DFT results

Calculations on the reaction O-H* + (O)2AlMe* → (O)3Al* + CH4 (later ligand exchange; following O-H* + AlMe3 → O-AlMe2* + CH4 and then O-H* + O-AlMe2* → (O)2AlMe* + CH4; the grafted Al is bonded to two O and one OH of the surface) on a-SiO2 surface, OH coverage 4.1 nm⁻² (1.45 nm² surface cell) with transition-state theory on rev-vdW-DF2//r2SCAN+rVV10 (remark: r2SCAN+rVV10 missed its lab check on barriers; one patch of a glass that a learned potential made) yield a log k (base 10, s⁻¹), 100 °C of 0.5, a log k (base 10, s⁻¹), 200 °C of 3.0, a log k (base 10, s⁻¹), 300 °C of 4.6 and a log k (base 10, s⁻¹), 400 °C of 5.8. With transition-state theory on r2SCAN+rVV10, we obtain for the reaction SiH3Cl(g) → SiH3* + Cl* (dissociative adsorption) at the two atoms of one dimer (bare Si and bare Si) on otherwise Cl-covered Si(001)-2×1 (2.36 nm² cell) (remark: this method missed its lab check on barriers) a log10(k_f/s⁻¹) at 800 °C starting from the adsorbed pre-reaction complex of 11.2 and a log10(k_f/s⁻¹) at 1000 °C starting from the adsorbed pre-reaction complex of 11.4. With transition-state theory on HSE06-D3(BJ)//r2SCAN+rVV10 with a CCSD(T) cluster correction, we obtain for the reaction Si-H* + TiCl4 → Si-TiCl3* + HCl (ligand exchange on a hydrogen-ended surface) on Si0.5Ge0.5(100)-(2×1), with one H on each dimer atom (1.22 nm² cell) (remark: not checked against measurements; one random arrangement of the alloy) a lg(k/s⁻¹), adsorbed state → TS, at 300 °C of -1.0 and a lg(k/s⁻¹), adsorbed state → TS, at 400 °C of 1.0. Calculations on the reaction NH3 → NH2* + H* (dissociative adsorption) on bare amorphous InGaZnO4 (1.16 nm² cell) with transition-state theory on rev-vdW-DF2//r2SCAN+rVV10 (remark: r2SCAN+rVV10 missed its lab check on barriers; one patch of a glass that a learned potential made) yield a log10(k_f/s⁻¹) at 100 °C starting from the adsorbed pre-reaction complex of 1.6, a log10(k_f/s⁻¹) at 200 °C starting from the adsorbed pre-reaction complex of 3.9, a log10(k_f/s⁻¹) at 300 °C starting from the adsorbed pre-reaction complex of 5.4 and a log10(k_f/s⁻¹) at 400 °C starting from the adsorbed pre-reaction complex of 6.5.